Simulation summary

formula  space group  method  remark  result  experimental value
rhombohedral La$_4$Ti$_3$O$_{12}$(0001) on top of hexagonal MoS$_2$(0001)  -  r2SCAN+rVV10 with HSE06 band edges  -  valence band step from the substrate to the film -0.665 eV; conduction band step from the substrate to the film 2.38 eV  -
cubic CoSi$_2$(111) deposited on chalcopyrite MgGeP$_2$(110)  -  r2SCAN+rVV10  -  shortest interatomic distance across the interface 2.31 Å; interface dipole barrier 0.544 eV  -
θ-alumina  -  DFT (r2SCAN)  -  bulk modulus B$_0$ 205 GPa  Al2O3 (phase not stated): bulk modulus 263 GPa
rhombohedral BaTiO$_3$(11$\bar{2}$0) deposited on tetragonal InGaAs$_2$(100) [zincblende (110)]  -  r2SCAN+rVV10  -  work of separation 1.08 J/m^2; shortest interatomic distance across the interface 1.97 Å; interface dipole barrier -2.18 eV  -
triclinic CuOZr$_6$  No. 2  DFT (r2SCAN)  -  work of adhesion W$_{ad}$ on Mg(0001) (r2SCAN) 1.96 J/m^2; γ$_{int}$ with Mg(0001) (r2SCAN) 0.26 J/m^2; wetting ratio with the magnesium (0001) surface calculated using the r²SCAN meta-GGA 1.606  -
C2/m SrBi2O4(100) on Pm-3m BaSnO3(110)  -  r2SCAN+rVV10  -  work of separation 0.699 J/m^2; shortest interatomic distance across the interface 2.78 Å; interface dipole barrier -0.370 eV  -
tetragonal As$_2$NiTh  No. 129  DFT (r2SCAN)  the magnetic order is undecided  magnetic moment per atom 0.07 Bohr magnetons per atom  -
monoclinic BaGe$_2$Mg$_3$  No. 12  DFT (r2SCAN)  -  atomic volume 24.9 Å^3/atom  -
Al$_{0.3125}$Ga$_{0.6875}$N/GaN interface on a (10$\bar{1}$0) GaN substrate  -  HSE06 + spin-orbit coupling  -  conduction band step from the first layer to the second layer -0.300 eV; calculated E$_g$(first layer) 3.69 eV; calculated E$_g$(second layer) 3.22 eV  -
I-4 Ni3P(101) on P-31m CaSb2O6(11-20)  -  r2SCAN+rVV10  -  shortest interatomic distance across the interface 1.57 Å; interface dipole barrier -0.871 eV  -
tetragonal Sn(101) deposited on cubic BAs(110), fit 3  -  r2SCAN+rVV10  -  shortest interatomic distance across the interface 2.34 Å; interface dipole barrier -0.900 eV  -
tetragonal MgAs$_4$(100) on top of hexagonal ZnO(10$\bar{1}$0)  -  r2SCAN+rVV10 with HSE06 band edges  -  valence band step from the substrate to the film 2.25 eV; conduction band step from the substrate to the film 1.13 eV  -
CrB-type NiB(010) on top of cubic Ca$_3$SnO(100), fit 3  -  r2SCAN+rVV10 with HSE06 band edges  this method failed a lab check: a barrier's change between two metals on one substrate  E$_c$ − E$_F$ at the interface 0.773 eV; E$_F$ − E$_v$ at the interface -0.532 eV  -
Ru–BP(001) interface  -  r2SCAN with HSE06 band edges  this method failed a lab check: a barrier's change between two contacts on one III–V crystal; this method failed a lab check: a barrier's change between two nitrides or other such compounds on Si or Ge  E$_c$ − E$_F$ at the interface 1.23 eV; E$_F$ − E$_v$ at the interface 0.717 eV  -
Fd-3m MgRh2O4(111) on P63/mmc InGaO3(0001)  -  r2SCAN+rVV10  -  work of separation 2.17 J/m^2; shortest interatomic distance across the interface 1.93 Å; interface dipole barrier -2.22 eV  -
Pmc21 AlGaN2(010) [wurtzite (10-10)] on Fm-3m LaN(100), fit 2  -  r2SCAN+rVV10  -  work of separation 1.34 J/m^2; shortest interatomic distance across the interface 1.99 Å; interface dipole barrier 2.06 eV  -
rhombohedral RbLaSe$_2$(10$\bar{1}$4) deposited on cubic ZnTe(110)  -  r2SCAN+rVV10  -  work of separation 0.423 J/m^2; shortest interatomic distance across the interface 2.50 Å; interface dipole barrier -1.21 eV  -
α-Al(100) on top of tetragonal MgSiAs$_2$(110), fit 3  -  r2SCAN+rVV10 with HSE06 band edges  this method failed a lab check: a barrier's change between two metals on one substrate  E$_c$ − E$_F$ at the interface 0.541 eV; E$_F$ − E$_v$ at the interface 1.22 eV  -
rhombohedral Ni$_3$S$_2$(10$\bar{1}$1) deposited on tetragonal AgLaOS(102)  -  r2SCAN+rVV10  this method failed a lab check: work of separation  work of separation 1.30 J/m^2  -
orthorhombic YSi(111) deposited on cubic Si(110)  -  r2SCAN+rVV10  -  shortest interatomic distance across the interface 2.42 Å; interface dipole barrier -1.50 eV  -
Fe2P-type Pd$_2$Si(11$\bar{2}$1) deposited on cubic InAs(110)  -  r2SCAN+rVV10  -  shortest interatomic distance across the interface 2.34 Å; interface dipole barrier 0.535 eV  -
hexagonal GeN$_3$Ti$_4$  No. 194  DFT (r2SCAN)  -  work of adhesion W$_{ad}$ on Al(111) (r2SCAN) 0.79 J/m^2  -
kesterite-type Cu$_2$ZnSnS$_4$(100) deposited on cubic SrTiO$_3$(100)  -  r2SCAN+rVV10  -  work of separation 0.462 J/m^2; shortest interatomic distance across the interface 1.67 Å; interface dipole barrier 0.939 eV  -
Fm-3m Co2FeAl(110) on F-43m CdS(110)  -  r2SCAN+rVV10  this method failed a lab check: work of separation  work of separation 1.69 J/m^2  -
trigonal La$_2$O$_3$(0001) deposited on tetragonal Tb$_2$O$_2$Te(101)  -  r2SCAN+rVV10  -  work of separation 0.995 J/m^2; shortest interatomic distance across the interface 2.27 Å; interface dipole barrier 0.712 eV  -
Tl(0001) on SiO2(100) (rutile structure)  -  r2SCAN+rVV10  this method failed a lab check: a work of adhesion's change between two substrates  work of separation 0.330 J/m^2; W$_{ad}$ (capped at 2γ_metal) 0.329 J/m^2; Young–Dupré contact angle 107 deg  -
hexagonal WN(0001) on top of cubic CaF$_2$(111)  -  r2SCAN+rVV10 with HSE06 band edges  this method failed a lab check: a barrier's change between two metals on one substrate  E$_c$ − E$_F$ at the interface 3.32 eV; E$_F$ − E$_v$ at the interface 6.18 eV  -
orthorhombic SiS$_2$(010) on top of orthorhombic PbBi$_2$S$_4$(001)  -  r2SCAN+rVV10 with HSE06 band edges  -  valence band step from the substrate to the film -0.826 eV; conduction band step from the substrate to the film 1.77 eV  -
trigonal SnS$_2$(0001) deposited on cubic Si(100), fit 2  -  r2SCAN+rVV10  -  shortest interatomic distance across the interface 2.26 Å; interface dipole barrier 1.20 eV  -
tetragonal Bi$_2$OSr$_4$  No. 107  an estimate of the branch point (r2SCAN+rVV10)  -  branch-point energy E$_{BP}$ above the valence-band edge 0.56 eV  -
rhombohedral NaInSe$_2$(11$\bar{2}$0) deposited on cubic ThO$_2$(111), fit 3  -  r2SCAN+rVV10  -  work of separation 0.452 J/m^2; shortest interatomic distance across the interface 2.25 Å; interface dipole barrier 0.776 eV  -
orthorhombic ScAlN$_2$(010) [wurtzite (10-10)] on top of rhombohedral SrZrN$_2$(10$\bar{1}$4)  -  r2SCAN+rVV10 with HSE06 band edges  -  valence band step from the substrate to the film -0.580 eV; conduction band step from the substrate to the film 2.48 eV  -